Relaxed structures from a DFT study of these cases:
- an O vacancy with added H near the interface of amorphous HfO2 on monolayer MoS2
- an O vacancy near the interface of amorphous HfO2 on monolayer MoS2

They can include metastable forms and reference structures, such as a clean host or a free molecule. Learned potentials proposed many of the starting structures, and made any amorphous part.

A periodic cell (H9Hf46Mo16O95S32, net moment 1 μB), relaxed in r2SCAN+rVV10:
198
Lattice="12.6898 0 0 0 10.9897 0 0 0 19.6023" pbc="T T T"
S 0.438 9.967 1.338
S 11.509 1.74 1.392
S 2.026 1.758 1.369
S 0.432 4.47 1.386
S 2.036 7.229 1.441
S 11.517 7.201 1.404
S 9.914 9.992 1.421
S 5.17 1.758 1.508
S 8.307 1.759 1.496
S 3.638 4.537 1.461
S 6.763 4.518 1.537
S 9.928 4.468 1.475
S 8.312 7.237 1.524
S 3.628 10.035 1.459
S 6.749 10.024 1.534
S 5.189 7.299 1.57
Mo 0.46 0.791 2.872
Mo 2.056 3.566 2.916
Mo 11.549 9.066 2.927
Mo 9.949 0.83 2.979
Mo 3.513 0.879 2.994
Mo 11.552 3.552 2.981
Mo 0.433 6.303 2.959
Mo 9.944 6.316 3.006
Mo 2.007 9.09 2.963
Mo 8.355 9.083 3.044
Mo 6.755 0.85 3.088
Mo 5.166 3.59 3.066
Mo 8.359 3.582 3.059
Mo 3.59 6.34 3.054
Mo 6.756 6.343 3.107
Mo 5.164 9.12 3.091
S 11.621 1.703 4.501
S 0.478 4.428 4.502
S 11.552 7.245 4.488
S 1.968 7.263 4.55
S 0.457 10.028 4.489
S 10.008 9.979 4.511
S 8.403 1.746 4.613
S 5.083 1.757 4.605
S 3.54 4.465 4.588
S 6.768 4.486 4.634
S 9.993 4.485 4.573
S 5.142 7.271 4.649
S 8.391 7.251 4.615
S 6.773 10.005 4.642
S 3.49 10.074 4.576
S 2.374 2.121 6.665
H 8.507 10.006 6.702
H 11.083 7.382 6.913
H 4.712 2.947 6.963
H 6.216 5.374 7.142
H 8.724 3.257 7.172
O 11.714 10.56 7.249
O 8.921 10.583 7.35
O 11.904 7.422 7.418
Hf 10.465 1.031 7.476
O 11.723 2.494 7.527
O 6.467 6.211 7.541
O 5.112 3.59 7.587
O 3.42 6.493 7.582
O 1.305 4.723 7.698
O 4.084 9.649 7.867
O 8.686 2.677 7.951
O 1.703 9.637 7.985
Hf 3.277 4.613 8.173
Hf 2.899 0.341 8.324
O 4.979 0.946 8.271
Hf 0.719 2.787 8.444
O 10.761 4.885 8.401
Hf 12.445 9.197 8.416
O 7.334 8.838 8.496
Hf 12.505 5.761 8.613
Hf 6.486 2.367 8.735
Hf 3.03 8.06 8.658
Hf 5.755 10.055 8.883
O 1.061 7.406 9.095
O 0.917 0.988 9.243
O 7.292 0.533 9.254
Hf 6.954 6.902 9.263
O 10.228 0.589 9.386
O 10.491 8.719 9.439
Hf 8.885 9.906 9.413
O 2.745 3.09 9.539
O 7.177 4.265 9.528
O 8.852 6.291 9.471
Hf 9.358 4.269 9.644
O 5.062 7.947 9.588
O 0.364 4.149 9.971
O 3.442 5.456 10.071
O 2.988 0.04 10.319
O 0.224 9.612 10.366
O 5.719 2.382 10.539
O 11.946 6.439 10.486
O 10.89 3.079 10.607
O 2.834 8.158 10.792
O 5.606 10.433 10.814
O 8.318 2.52 10.949
O 8.21 8.418 10.868
Hf 9.974 7.232 10.979
O 6.269 6.098 11.095
Hf 0.973 0.406 11.188
Hf 0.64 7.833 11.205
Hf 10.1 1.427 11.296
Hf 4.373 6.798 11.324
O 8.655 10.809 11.314
Hf 2.659 3.909 11.404
O 10.015 5.217 11.413
Hf 6.887 0.937 11.488
Hf 6.585 4.045 11.559
Hf 11.953 4.576 11.693
Hf 3.834 10.041 11.874
O 1.28 5.37 11.966
O 1.567 2.201 12.07
O 11.411 8.167 12.145
O 11.837 0.647 12.168
O 4.616 4.206 12.214
O 5.029 8.455 12.479
O 1.864 10.154 12.493
Hf 8.042 9.183 12.787
O 4.366 0.486 13.045
O 6.626 2.345 13.038
O 7.958 4.573 13.017
O 9.068 7.288 13.007
O 1.282 7.8 13.055
O 3.522 6.454 13.168
O 6.954 10.786 13.238
O 9.588 1.6 13.266
O 12.098 3.465 13.386
O 9.742 9.732 13.526
O 11.967 6.039 13.642
O 2.555 3.931 13.66
Hf 1.566 5.98 14.008
Hf 10.962 0.269 14.144
Hf 10.849 7.851 14.09
Hf 1.119 2.495 14.154
O 5.801 5.845 14.176
Hf 8.327 2.927 14.283
Hf 4.408 4.378 14.449
Hf 7.838 6.181 14.4
Hf 4.821 7.65 14.353
O 6.972 8.208 14.403
Hf 1.397 9.365 14.403
Hf 5.68 0.779 14.492
O 12.045 9.507 14.553
O 1.514 0.451 14.667
O 3.354 9.007 14.839
O 4.555 2.401 15.113
O 9.779 6.064 15.141
Hf 11.353 4.684 15.193
O 12.238 1.66 15.349
O 0.724 4.473 15.336
O 1.15 7.445 15.389
O 7.32 1.692 15.523
O 9.979 3.167 15.453
O 7.595 4.429 15.506
O 3.213 5.722 15.483
O 5.493 10.19 15.693
O 9.977 0.441 15.811
O 9.712 8.613 15.873
O 2.046 2.51 16.11
O 11.77 6.477 16.396
O 5.036 7.692 16.375
O 7.638 6.824 16.477
O 5.069 4.4 16.573
Hf 6.879 8.783 16.634
O 1.437 9.586 16.644
Hf 1.073 0.629 16.724
Hf 3.7 9.424 16.866
Hf 11.02 1.991 17.051
Hf 4.016 2.378 17.092
Hf 9.95 7.026 17.111
O 7.874 10.436 17.131
O 11.613 4 17.169
O 3.137 0.44 17.289
Hf 1.009 3.899 17.318
Hf 6.989 4.965 17.339
Hf 0.609 7.651 17.26
O 11.87 0.026 17.402
Hf 10.053 10.095 17.383
Hf 7.548 1.451 17.493
Hf 3.585 5.899 17.459
O 1.404 5.848 17.847
O 2.856 7.826 17.795
O 5.6 1.486 17.863
O 11.385 8.385 17.922
O 0.331 2.117 18.008
O 3.025 3.91 18.048
O 7.655 3.333 18.112
O 9.55 1.158 18.191
O 8.936 5.589 18.237
O 8.724 8.44 18.247
O 5.455 9.306 18.175
O 5.439 5.936 18.513
H 9.327 4.85 18.72
H 5.658 10.125 18.65
H 5.566 6.616 19.196
H 8.589 8.186 19.173

A periodic cell (H9Hf46Mo16O95S32, net moment 1 μB), relaxed in r2SCAN+rVV10:
198
Lattice="12.6898 0 0 0 10.9897 0 0 0 19.6023" pbc="T T T"
S 1.999 1.681 1.398
S 11.487 1.664 1.418
S 0.41 4.395 1.412
S 11.496 7.126 1.424
S 0.417 9.892 1.366
S 9.893 9.918 1.444
S 5.144 1.682 1.531
S 8.282 1.683 1.512
S 9.904 4.393 1.491
S 3.613 4.456 1.489
S 2.013 7.153 1.468
S 8.288 7.162 1.535
S 3.602 9.958 1.484
S 6.734 4.44 1.552
S 5.161 7.221 1.596
S 6.724 9.946 1.553
Mo 0.434 0.715 2.902
Mo 2.032 3.488 2.945
Mo 11.526 8.988 2.95
Mo 3.491 0.803 3.018
Mo 9.922 0.755 3
Mo 11.526 3.477 3.004
Mo 0.408 6.227 2.985
Mo 9.919 6.241 3.023
Mo 1.985 9.013 2.991
Mo 6.732 0.772 3.106
Mo 5.145 3.514 3.094
Mo 8.33 3.508 3.074
Mo 3.563 6.258 3.081
Mo 6.736 6.262 3.124
Mo 5.141 9.046 3.112
Mo 8.331 9.005 3.062
S 11.587 1.628 4.53
S 0.45 4.353 4.527
S 11.524 7.167 4.512
S 0.431 9.949 4.515
S 9.982 9.9 4.53
S 5.065 1.679 4.627
S 8.375 1.675 4.629
S 3.519 4.382 4.622
S 9.963 4.411 4.591
S 1.943 7.184 4.578
S 8.367 7.173 4.632
S 3.47 9.997 4.601
S 6.747 4.412 4.66
S 5.123 7.192 4.661
S 6.752 9.929 4.663
S 2.348 1.976 6.661
H 8.514 10.061 6.682
H 11.061 7.282 6.987
H 5.596 6.374 7.147
H 4.756 1.235 7.165
H 8.796 3.368 7.158
O 8.923 10.636 7.335
O 11.722 10.552 7.28
Hf 10.501 1.052 7.449
O 11.905 7.375 7.446
O 11.768 2.499 7.533
O 3.555 6.442 7.54
O 6.463 6.278 7.564
O 1.35 4.665 7.679
O 5.165 3.651 7.772
O 8.712 2.788 7.934
O 1.662 9.516 7.939
O 4.06 9.621 7.913
O 5.003 0.965 8.069
Hf 3.418 4.518 8.147
Hf 2.704 0.193 8.32
Hf 0.771 2.784 8.446
O 10.842 4.867 8.408
Hf 12.391 9.151 8.436
O 7.338 8.871 8.494
Hf 12.592 5.73 8.611
Hf 6.542 2.618 8.678
Hf 3.086 7.95 8.67
Hf 5.768 10.04 8.861
O 1.125 7.345 9.106
O 7.224 0.573 9.219
O 0.879 0.946 9.241
Hf 7.004 6.905 9.3
O 10.214 0.647 9.363
O 8.936 6.351 9.411
O 10.485 8.776 9.432
Hf 8.871 9.971 9.393
O 2.767 3.068 9.528
Hf 9.417 4.316 9.648
O 7.263 4.396 9.577
O 5.092 7.916 9.598
O 0.465 4.142 10.038
O 3.439 5.484 10.034
O 2.969 0.016 10.296
O 0.258 9.573 10.357
O 5.736 2.472 10.482
O 11.955 6.457 10.462
O 10.926 3.119 10.622
O 2.863 8.129 10.822
O 8.215 8.448 10.849
O 5.567 10.467 10.768
O 8.336 2.556 10.915
Hf 9.994 7.277 10.967
Hf 0.956 0.394 11.205
O 6.317 6.143 11.15
Hf 0.687 7.795 11.214
Hf 10.097 1.467 11.281
Hf 2.588 3.944 11.344
O 8.647 10.853 11.285
Hf 6.867 0.983 11.402
O 10.023 5.262 11.42
Hf 4.392 6.733 11.37
Hf 6.589 4.088 11.572
Hf 11.959 4.621 11.71
Hf 3.826 10.015 11.849
O 1.28 5.471 11.962
O 1.558 2.202 12.055
O 11.429 8.178 12.138
O 11.824 0.647 12.153
O 4.595 4.343 12.168
O 5.059 8.463 12.457
O 1.865 10.158 12.494
Hf 8.033 9.22 12.766
O 4.334 0.473 13.028
O 6.612 2.381 12.996
O 7.971 4.599 13.021
O 9.068 7.321 12.995
O 1.276 7.826 13.082
O 3.531 6.502 13.239
O 6.931 10.825 13.171
O 9.592 1.635 13.252
O 12.109 3.492 13.38
O 9.734 9.764 13.508
O 2.542 3.963 13.616
O 11.966 6.061 13.655
Hf 1.561 6.008 14.029
Hf 10.957 0.297 14.138
Hf 1.126 2.517 14.144
Hf 10.842 7.883 14.075
O 5.804 5.893 14.19
Hf 8.324 2.947 14.272
Hf 5.664 0.799 14.444
Hf 4.389 4.434 14.437
Hf 7.847 6.211 14.397
Hf 4.857 7.725 14.353
O 6.999 8.248 14.404
Hf 1.39 9.386 14.415
O 12.038 9.537 14.544
O 1.514 0.471 14.661
O 3.347 9.022 14.844
O 4.556 2.44 15.073
O 9.787 6.102 15.141
Hf 11.349 4.706 15.206
O 12.239 1.682 15.337
O 0.717 4.485 15.335
O 9.974 3.19 15.447
O 1.133 7.464 15.411
O 7.31 1.706 15.492
O 7.604 4.455 15.499
O 3.163 5.683 15.521
O 5.501 10.193 15.643
O 9.971 0.466 15.804
O 9.727 8.641 15.872
O 2.055 2.532 16.096
O 11.772 6.466 16.445
O 5.038 7.714 16.381
O 7.643 6.851 16.477
O 5.074 4.421 16.563
Hf 6.881 8.811 16.634
Hf 1.082 0.651 16.718
O 1.435 9.606 16.654
Hf 3.694 9.437 16.865
Hf 11.025 2.005 17.046
Hf 4.028 2.405 17.062
Hf 9.953 7.051 17.116
O 7.877 10.458 17.124
O 11.617 4.002 17.172
O 3.147 0.462 17.267
Hf 1.016 3.914 17.315
Hf 6.994 4.985 17.331
Hf 0.609 7.661 17.284
O 11.872 0.047 17.391
Hf 10.056 10.117 17.379
Hf 7.554 1.475 17.463
Hf 3.583 5.905 17.474
O 5.607 1.501 17.836
O 2.853 7.84 17.8
O 1.407 5.856 17.874
O 11.386 8.41 17.93
O 0.345 2.131 18.003
O 3.033 3.913 18.05
O 7.657 3.351 18.1
O 9.551 1.177 18.184
O 8.943 5.604 18.232
O 5.449 9.369 18.159
O 8.725 8.464 18.253
O 5.445 5.939 18.516
H 5.641 10.211 18.596
H 9.334 4.861 18.71
H 5.569 6.592 19.226
H 8.593 8.22 19.181

A periodic cell (H9Hf46Mo16O95S32, net moment 1 μB), relaxed in r2SCAN+rVV10:
198
Lattice="12.6898 0 0 0 10.9897 0 0 0 19.6023" pbc="T T T"
S 1.83 1.625 1.398
S 11.327 1.614 1.418
S 0.242 4.346 1.406
S 11.325 7.073 1.417
S 0.251 9.841 1.362
S 9.733 9.87 1.436
S 4.97 1.623 1.509
S 8.116 1.623 1.489
S 9.739 4.337 1.478
S 3.442 4.404 1.48
S 6.564 4.381 1.532
S 1.844 7.099 1.46
S 8.118 7.107 1.509
S 3.436 9.901 1.471
S 6.556 9.887 1.538
S 4.984 7.167 1.579
Mo 0.267 0.661 2.903
Mo 1.859 3.438 2.938
Mo 11.358 8.934 2.942
Mo 3.329 0.742 3.009
Mo 9.751 0.703 2.991
Mo 11.358 3.429 2.999
Mo 0.24 6.175 2.98
Mo 9.742 6.186 3.008
Mo 8.162 8.949 3.042
Mo 1.821 8.956 2.982
Mo 6.561 0.716 3.084
Mo 4.975 3.454 3.073
Mo 8.161 3.45 3.052
Mo 3.397 6.205 3.073
Mo 6.564 6.209 3.101
Mo 4.976 8.986 3.099
S 11.405 1.581 4.528
S 0.28 4.305 4.525
S 11.341 7.109 4.501
S 9.808 9.845 4.515
S 0.265 9.884 4.505
S 4.904 1.623 4.611
S 8.193 1.621 4.608
S 3.358 4.325 4.612
S 6.577 4.356 4.634
S 9.784 4.357 4.577
S 1.78 7.129 4.57
S 8.19 7.119 4.611
S 3.312 9.933 4.591
S 6.589 9.875 4.646
S 4.963 7.134 4.655
H 1.033 0.927 6.322
S 2.057 1.799 6.476
H 8.686 10.008 6.686
H 11.339 7.415 6.751
H 8.807 3.355 7.137
H 6.163 5.387 7.335
O 8.977 10.648 7.343
O 11.779 10.637 7.258
O 12.072 7.478 7.381
Hf 10.507 1.109 7.475
O 11.8 2.536 7.518
O 6.551 6.253 7.535
O 3.452 6.589 7.557
O 5.141 3.801 7.749
O 1.384 4.671 7.668
O 8.747 2.77 7.912
O 4.136 9.723 7.916
O 1.767 9.703 8.038
Hf 3.423 4.712 8.186
O 4.964 1.03 8.275
Hf 2.962 0.398 8.418
O 10.923 4.92 8.43
Hf 12.504 9.26 8.422
Hf 0.734 2.854 8.541
O 7.388 8.902 8.502
Hf 6.417 2.549 8.642
Hf 12.642 5.829 8.583
Hf 3.114 8.114 8.695
Hf 5.831 10.151 8.877
O 1.154 7.454 9.126
O 7.318 0.621 9.23
O 0.94 1.031 9.292
Hf 7.028 6.959 9.259
O 10.279 0.668 9.385
O 2.801 3.048 9.407
O 8.953 6.348 9.429
O 10.556 8.786 9.412
Hf 8.944 9.979 9.402
O 7.29 4.349 9.551
Hf 9.44 4.324 9.632
O 5.116 7.951 9.6
O 0.549 4.213 10.057
O 3.466 5.489 10.068
O 3.018 0.071 10.377
O 0.273 9.639 10.379
O 5.779 2.48 10.511
O 12.02 6.485 10.464
O 11.014 3.132 10.586
O 2.909 8.173 10.844
O 5.634 10.502 10.805
O 8.289 8.477 10.852
O 8.421 2.604 10.978
Hf 10.042 7.286 10.952
O 6.364 6.165 11.104
Hf 1.006 0.416 11.224
Hf 0.712 7.864 11.221
Hf 10.164 1.501 11.298
Hf 2.643 3.938 11.344
O 8.72 10.877 11.295
Hf 6.952 1.017 11.42
O 10.075 5.267 11.403
Hf 4.448 6.783 11.363
Hf 6.653 4.113 11.546
Hf 12.011 4.649 11.716
Hf 3.89 10.042 11.895
O 1.348 5.449 11.986
O 1.614 2.232 12.051
O 11.466 8.204 12.138
O 11.883 0.683 12.189
O 4.649 4.353 12.156
O 5.131 8.479 12.465
O 1.908 10.153 12.508
Hf 8.089 9.237 12.768
O 6.661 2.401 13.009
O 8.02 4.623 13.018
O 9.117 7.333 12.991
O 4.362 0.486 13.09
O 1.31 7.828 13.086
O 3.584 6.53 13.229
O 6.989 10.845 13.179
O 9.647 1.642 13.273
O 12.152 3.501 13.376
O 9.784 9.775 13.523
O 2.614 3.96 13.608
O 12.006 6.068 13.636
Hf 1.629 6.017 14.025
Hf 1.173 2.532 14.146
Hf 10.888 7.892 14.076
Hf 11.011 0.305 14.15
O 5.858 5.904 14.179
Hf 8.375 2.966 14.268
Hf 4.458 4.432 14.426
Hf 7.9 6.225 14.394
Hf 4.911 7.73 14.357
O 7.052 8.263 14.409
Hf 1.44 9.39 14.42
Hf 5.733 0.812 14.464
O 12.088 9.538 14.556
O 1.551 0.482 14.662
O 3.405 9.04 14.839
O 4.621 2.453 15.086
O 9.838 6.115 15.139
Hf 11.4 4.719 15.196
O 12.288 1.702 15.344
O 0.773 4.494 15.321
O 1.208 7.47 15.415
O 7.375 1.725 15.507
O 10.024 3.21 15.451
O 7.654 4.469 15.497
O 3.23 5.688 15.508
O 5.561 10.205 15.659
O 10.023 0.481 15.818
O 9.77 8.655 15.88
O 2.107 2.542 16.092
O 11.828 6.494 16.419
O 5.09 7.722 16.382
O 7.694 6.861 16.476
O 5.132 4.436 16.565
Hf 6.94 8.822 16.636
Hf 1.132 0.664 16.719
O 1.49 9.617 16.657
Hf 3.749 9.45 16.865
Hf 11.075 2.024 17.049
Hf 4.083 2.416 17.066
Hf 10.009 7.062 17.115
O 7.93 10.471 17.143
O 11.673 4.026 17.166
O 3.2 0.474 17.268
Hf 1.069 3.927 17.305
Hf 7.049 5 17.328
Hf 0.665 7.673 17.281
O 11.925 0.061 17.397
Hf 10.108 10.13 17.386
Hf 7.611 1.492 17.48
Hf 3.642 5.918 17.462
O 5.661 1.518 17.847
O 2.909 7.849 17.801
O 1.46 5.865 17.864
O 11.44 8.418 17.934
O 0.394 2.149 18.002
O 3.087 3.928 18.042
O 7.714 3.369 18.108
O 9.606 1.194 18.195
O 9.002 5.614 18.226
O 5.499 9.37 18.161
O 8.772 8.465 18.253
O 5.502 5.958 18.511
H 5.696 10.209 18.602
H 9.385 4.865 18.701
H 5.619 6.627 19.204
H 8.626 8.227 19.178

A periodic cell (H9Hf46Mo16O95S32, charge -1, net moment 2 μB), relaxed in r2SCAN+rVV10:
198
Lattice="12.6898 0 0 0 10.9897 0 0 0 19.6023" pbc="T T T"
S 12.669 9.795 1.442
S 7.799 1.493 1.512
S 11.02 1.5 1.54
S 9.43 4.175 1.49
S 12.601 4.239 1.533
S 6.236 4.255 1.545
S 1.497 7.01 1.52
S 7.831 7.012 1.524
S 10.987 6.982 1.5
S 9.42 9.742 1.504
S 3.091 9.794 1.529
S 6.187 9.812 1.508
S 1.499 1.535 1.55
S 4.637 1.545 1.557
S 3.075 4.276 1.581
S 4.638 7.044 1.571
Mo 9.407 5.97 3.048
Mo 11.127 8.881 3.006
Mo 3.068 0.619 3.111
Mo 6.214 0.597 3.104
Mo 9.403 0.585 3.056
Mo 12.61 0.57 3.083
Mo 7.842 3.326 3.074
Mo 10.995 3.326 3.099
Mo 1.488 3.356 3.123
Mo 4.66 3.361 3.123
Mo 3.069 6.11 3.113
Mo 6.242 6.099 3.085
Mo 12.592 6.087 3.061
Mo 1.501 8.861 3.058
Mo 4.661 8.883 3.106
Mo 7.72 8.894 3.053
S 10.963 7.023 4.544
S 9.435 9.68 4.527
S 7.832 1.501 4.638
S 10.965 1.473 4.644
S 6.274 4.275 4.646
S 12.572 4.284 4.648
S 1.47 7.026 4.633
S 7.859 7.024 4.588
S 12.638 9.736 4.625
S 1.465 1.51 4.656
S 4.651 1.531 4.677
S 9.41 4.217 4.669
S 3.083 4.286 4.688
S 4.674 7.029 4.652
S 3.06 9.765 4.652
S 6.226 9.779 4.696
H 8.998 10.119 6.61
H 11.472 7.412 6.653
H 8.952 3.388 7.117
H 2.341 2.002 7.321
H 6.253 5.429 7.327
O 12.163 7.493 7.337
O 9.099 10.746 7.343
O 11.85 10.673 7.298
O 12.031 2.558 7.442
Hf 10.649 1.197 7.475
O 1.538 4.677 7.628
O 6.609 6.296 7.57
O 3.56 6.622 7.612
O 5.246 3.843 7.77
O 8.9 2.825 7.912
O 4.223 9.794 7.872
O 1.847 9.773 8.008
Hf 3.546 4.745 8.235
O 5.05 1.092 8.27
Hf 3.036 0.478 8.4
O 10.995 4.962 8.375
Hf 12.586 9.269 8.388
Hf 0.928 2.884 8.509
Hf 0.047 5.832 8.539
O 7.49 8.961 8.486
Hf 6.528 2.586 8.643
Hf 3.193 8.198 8.659
Hf 5.921 10.204 8.84
O 1.249 7.482 9.087
O 7.416 0.669 9.216
O 1.056 1.067 9.283
Hf 7.138 7.031 9.255
O 10.378 0.728 9.4
O 9.047 6.39 9.413
O 10.652 8.827 9.397
Hf 9.051 10.043 9.369
O 2.93 3.125 9.515
O 7.405 4.366 9.55
Hf 9.546 4.367 9.602
O 5.222 8.047 9.581
O 0.566 4.25 9.965
O 3.614 5.517 10.131
O 3.129 0.122 10.338
O 12.124 6.521 10.423
O 0.377 9.675 10.352
O 5.887 2.513 10.513
O 11.085 3.172 10.584
O 3 8.248 10.792
O 8.387 8.51 10.837
O 5.734 10.546 10.778
Hf 10.146 7.327 10.928
O 8.506 2.63 10.995
O 6.447 6.195 11.085
Hf 1.1 0.459 11.209
Hf 0.807 7.904 11.183
Hf 10.252 1.539 11.297
Hf 4.556 6.906 11.311
O 8.811 10.907 11.286
Hf 7.048 1.045 11.421
Hf 2.851 3.962 11.418
O 10.186 5.316 11.382
Hf 6.781 4.137 11.55
Hf 12.12 4.673 11.679
Hf 4.001 10.122 11.883
O 1.452 5.421 11.97
O 1.731 2.262 12.062
O 11.575 8.229 12.119
O 11.988 0.722 12.178
O 4.801 4.262 12.232
O 5.214 8.552 12.472
O 2.019 10.204 12.487
Hf 8.193 9.262 12.753
O 6.791 2.412 13.028
O 8.143 4.645 13.022
O 9.22 7.363 12.98
O 1.435 7.857 13.043
O 4.485 0.563 13.069
O 3.693 6.542 13.149
O 7.086 10.859 13.176
O 9.748 1.663 13.28
O 12.253 3.538 13.361
O 9.891 9.801 13.506
O 2.73 3.987 13.648
O 12.124 6.108 13.626
Hf 1.74 6.047 13.998
Hf 11.115 0.331 14.139
Hf 1.271 2.562 14.138
Hf 10.992 7.915 14.063
O 5.97 5.921 14.161
Hf 8.479 2.986 14.287
Hf 4.992 7.724 14.34
Hf 4.587 4.44 14.441
Hf 8.006 6.254 14.39
O 7.141 8.283 14.391
Hf 1.547 9.418 14.396
Hf 5.856 0.846 14.47
O 12.196 9.562 14.53
O 1.653 0.509 14.651
O 3.511 9.07 14.822
O 4.733 2.467 15.109
O 9.949 6.14 15.126
Hf 11.512 4.75 15.18
O 12.389 1.731 15.333
O 0.886 4.532 15.309
O 10.136 3.239 15.448
O 1.305 7.502 15.383
O 7.478 1.752 15.54
O 7.753 4.498 15.496
O 3.376 5.781 15.468
O 5.658 10.252 15.67
O 10.131 0.5 15.804
O 9.884 8.675 15.866
O 2.206 2.567 16.088
O 11.939 6.519 16.409
O 5.192 7.749 16.353
O 7.806 6.888 16.462
O 5.238 4.476 16.56
Hf 7.04 8.842 16.626
O 1.591 9.646 16.631
Hf 1.228 0.69 16.708
Hf 3.856 9.485 16.849
Hf 11.174 2.053 17.041
Hf 4.181 2.437 17.082
O 11.784 4.054 17.148
Hf 10.123 7.086 17.116
O 8.033 10.492 17.128
O 3.294 0.5 17.268
Hf 1.175 3.956 17.292
Hf 7.163 5.031 17.335
Hf 0.773 7.702 17.261
O 12.026 0.089 17.382
Hf 3.758 5.962 17.447
Hf 10.207 10.156 17.373
Hf 7.691 1.506 17.527
O 1.576 5.895 17.832
O 3.008 7.885 17.776
O 5.743 1.56 17.886
O 11.551 8.444 17.917
O 0.493 2.178 17.992
O 3.196 3.971 18.026
O 7.811 3.392 18.102
O 5.601 9.338 18.14
O 9.704 1.218 18.18
O 9.117 5.627 18.204
O 8.881 8.481 18.236
O 5.619 6.007 18.495
H 9.477 4.913 18.747
H 5.799 10.068 18.743
H 5.747 6.611 19.241
H 8.747 8.322 19.181
